Simulation summary

[DFT (r2SCAN)] Gd3Ga2 (space group I4/mcm): electrons per atom (filled shells, Gd 5d) = 2.0, band centre from the Fermi level (filled shells, Gd 5d) = -1.51 eV, electrons per atom (filled shells, Gd 4f) = 7.0, band centre from the Fermi level (filled shells, Gd 4f) = -5.33 eV, electrons per atom (filled shells, Ga 4s) = 1.2, band centre from the Fermi level (filled shells, Ga 4s) = -5.90 eV
[r2SCAN+rVV10] TlSrCl3 (space group Cmcm): energy above hull = 44 meV/atom, cohesive energy = 3.86 eV/atom, density = 4.38 g/cm³, formation energy with spin-orbit coupling = -2.171 eV/atom
[DFT (r2SCAN)] TaCoP2 (space group Pnma): nearest neighbours (Co–P) = 2.21 Å, nearest neighbours (Ta–P) = 2.51 Å
[r2SCAN+rVV10] La2Sc2Sb2P (space group I4/mmm): mean Bader charge (La) = 1.37 e, mean Bader charge (Sc) = 1.51 e, mean Bader charge (Sb) = -1.85 e, mean Bader charge (P) = -2.07 e
[DFT (r2SCAN)] La3Mg5 (space group Cmmm): reflectance (450 nm) = 53 %, reflectance (550 nm) = 58 %, reflectance (633 nm) = 60 %, reflectance (650 nm) = 60 %
[hybrid DFT (HSE06)] CuRhS2 (space group R-3m): theoretical band gap = 1.7 eV
[r2SCAN shifted to the HSE06 gap] CsPa(AsO4)2 (space group P-3m1): refractive index at long wavelengths = 1.65, electronic permittivity = 2.73, refractive index at 589 nm = 1.67, birefringence at long wavelengths = 0.044, birefringence at 589 nm = 0.046, Abbe number = 39
[hybrid DFT (HSE06)] NiSc2TiO6 (space group R3): sizes of the largest moments within atomic spheres (Ni) = 1.71 μB